Computed values

ωB97M-V/C-PCM//B3LYP-D4 with no outer waters predicts that the aqueous equilibrium [Hg(H2O)6]²⁺ + CH2N5⁻ ⇌ [Hg(CH3N5)(OH)(H2O)2]⁺ + 3 H2O (ligand, in any protonation state: 5-aminotetrazolate) (remark: the same calculation in ωB97M-V/SMD missed its lab check) has a log10 K$_{assoc}$ at T = 25 °C of 16.9.